DFT results

Q: What does r2SCAN, for the best-conducting or the mean polarisation give for lanthanum molybdenum nitride (La2MoN3) (Immm)?
A: The lowest plasmon energy ħω_p (highest-conductivity or averaged polarization) is 1.11 eV.

Q: What does r2SCAN meta-GGA give for Cd3 S1 Te2 (Imm2)?
A: The incompressibility is 46 GPa.

Task: estimate the r2SCAN, quasi-harmonic to first order result for La2Ga2Ge3 (C2/m).
Answer: r²SCAN orientation-averaged coefficient of linear thermal expansion at 300 K 13.1 ×10⁻⁶ K⁻¹, average linear thermal expansion coefficient from 300 to 1000 K calculated with r2SCAN 13.5 ×10⁻⁶ K⁻¹, Grüneisen γ (300 K, r²SCAN) 1.53 and thermal pressure coefficient αK_T at 300 K calculated with r²SCAN 2.59 MPa/K

Q: What does r2SCAN+rVV10 give for lead telluride (Pb6Te5) (C2/m)?
A: The net magnetic moment μ is 0.00 μ_B/atom.